First-principles data

According to optB88-vdW//rev-vdW-DF2, the gas-to-solid reaction forming one TiSi2(s) from TiI4(g) and 6 SiHCl3(g), with 4 SiCl3I(g) and 6 HCl(g) as by-products (remark: this method missed its lab check, putting depositions too far uphill) has an electronic reaction energy of 5.66 eV, a reaction free energy with each gas at 1 bar (200 °C) of 3.88 eV, a reaction free energy with each gas at 1 bar (300 °C) of 3.53 eV and a reaction free energy with each gas at 1 bar (400 °C) of 3.18 eV.